With LAK on r²SCAN geometries, we obtain for an In atom (bonded to 5 O and 1 H; to 5 O without the defect; 2.08 Å from the defect) at interstitial H (charge -1; as H on metal; nearest metals In at 2.1 Å, In at 2.1 Å, Zn at 2.7 Å, Ga at 2.7 Å and In at 2.7 Å) in amorphous InGaZnO4 (remark: such values missed their lab check, which had only other elements; a learned potential made the glass; usually not the lowest form at this charge; the sign means little, as η is near 1) a ¹¹⁵In NQCC (C_Q) of -186 MHz.